Hf2NiAu3 (P4mm, No. 99) by r2SCAN → ε_2^inter(0.5 eV) 12, ε_2^inter(0.75 eV) 12, ε_2^inter(1 eV) 16, ε_2^inter(1.25 eV) 15, ε_2^inter(1.5 eV) 14, ε_2^inter(2 eV) 15
Y6As3P2Te (C2/m, No. 12) by r2SCAN → ε_2^inter(0.5 eV) 1.5, ε_2^inter(0.75 eV) 0.37, ε_2^inter(1 eV) 0.28, ε_2^inter(1.25 eV) 0.46, ε_2^inter(1.5 eV) 1.9, ε_2^inter(2 eV) 7.5
Ce2CoRu3 (R-3m, No. 166) by r2SCAN → ε_2^inter(3 eV) 20, ε_2^inter(5 eV) 9.6
CaThB8 (Cmmm, No. 65) by r2SCAN → ε_2^inter(3 eV) 6.3, ε_2^inter(5 eV) 8.7
Nb4Zn (C2/m, No. 12) by r2SCAN → ε_2^inter(3 eV) 19, ε_2^inter(5 eV) 14
HfTaCr (Imma) by r2SCAN → ε_2^inter(3 eV) 15, ε_2^inter(5 eV) 9.6
Ca2Y2Pd3 (R-3m) by r2SCAN → ε_2^inter(0.5 eV) 58, ε_2^inter(0.75 eV) 55, ε_2^inter(1 eV) 37, ε_2^inter(1.25 eV) 21, ε_2^inter(1.5 eV) 16, ε_2^inter(2 eV) 12
Zr2PdAl3 (P63/mmc) by r2SCAN → ε_2^inter(3 eV) 11, ε_2^inter(5 eV) 10
Sc8Si3AsTe4 (R-3m, No. 166) by r2SCAN → ε_2^inter(3 eV) 11, ε_2^inter(5 eV) 7.9
YSc2ZrS4 (P2/m) by r2SCAN → ε_2^inter(0.5 eV) 89, ε_2^inter(0.75 eV) 22, ε_2^inter(1 eV) 9.9, ε_2^inter(1.25 eV) 5.9, ε_2^inter(1.5 eV) 3.9, ε_2^inter(2 eV) 2.6
Sr3Zn2 (P4/mbm, No. 127) by r2SCAN → ε_2^inter(3 eV) 1.8, ε_2^inter(5 eV) 2.5
Pd6Cu2Zn (Fmmm, No. 69) by r2SCAN → ε_2^inter(3 eV) 9.6, ε_2^inter(5 eV) 6.0
LaRhTe (P3m1, No. 156) by r2SCAN → ε_2^inter(3 eV) 12, ε_2^inter(5 eV) 9.1
TaMo2B2 (P4/mbm) by r2SCAN → ε_2^inter(3 eV) 19, ε_2^inter(5 eV) 13
TaNb6Ga (Pm-3, No. 200) by r2SCAN → ε_2^inter(3 eV) 16, ε_2^inter(5 eV) 11
SrScPt2 (R-3m, No. 166) by r2SCAN → ε_2^inter(3 eV) 11, ε_2^inter(5 eV) 7.1
Mn3Rh4Sn (I4/mmm, No. 139) by r2SCAN → ε_2^inter(3 eV) 12, ε_2^inter(5 eV) 9.3
Sc8RuIr2 (C2/m) by r2SCAN → ε_2^inter(0.5 eV) 44, ε_2^inter(0.75 eV) 32, ε_2^inter(1 eV) 19, ε_2^inter(1.25 eV) 16, ε_2^inter(1.5 eV) 19, ε_2^inter(2 eV) 18
V4WRu3 (Pmmm, No. 47) by r2SCAN → ε_2^inter(3 eV) 30, ε_2^inter(5 eV) 13
HfRuIn5 (P4/mmm) by r2SCAN → ε_2^inter(0.5 eV) 46, ε_2^inter(0.75 eV) 26, ε_2^inter(1 eV) 20, ε_2^inter(1.25 eV) 21, ε_2^inter(1.5 eV) 20, ε_2^inter(2 eV) 16
ordered Ta0.8Nb0.2Mn (P4/mmm, No. 123) by r2SCAN → ε_2^inter(3 eV) 29, ε_2^inter(5 eV) 16
Ni2Rh (Cmcm, No. 63) by r2SCAN → ε_2^inter(3 eV) 13, ε_2^inter(5 eV) 4.9
V2CSb (R-3m, No. 166) by r2SCAN → ε_2^inter(0.5 eV) 62, ε_2^inter(0.75 eV) 63, ε_2^inter(1 eV) 44, ε_2^inter(1.25 eV) 39, ε_2^inter(1.5 eV) 41, ε_2^inter(2 eV) 22
MgIr4 (I4/m) by r2SCAN → ε_2^inter(0.5 eV) 82, ε_2^inter(0.75 eV) 84, ε_2^inter(1 eV) 62, ε_2^inter(1.25 eV) 65, ε_2^inter(1.5 eV) 63, ε_2^inter(2 eV) 45